Task: estimate the RPBE + transition-state theory with a kT/h prefactor result for a Si dangling bond (backed by three Si, a centre of the Pb family) near the interface of SiO2/Si(001) interface (model 3) (0.9 Å into the Si from interface 1, total charge 0, reaction: Si-H + HF → Si-F + H2) (remark: one path at one site in one model; not checked against measurements).
Answer: log10(k_forward [s⁻¹]), ZPE included, at 125 °C -3.2 and log10(k_forward [s⁻¹]), ZPE included, at 400 °C 3.6